Simulation summary

When interstitial H near the interface of SiO2 on relaxed Si0.25Ge0.75(001) (1.8 Å into the Si0.25Ge0.75 from interface 2, bonded to 1 Ge + 1 Si at charge +1, bonded to 1 Si at charge -1) is calculated with TASK (remark: one site in one model; shallow levels aren't counted), the stable charge state q for EF anywhere in the Si0.25Ge0.75 band gap is -1 e.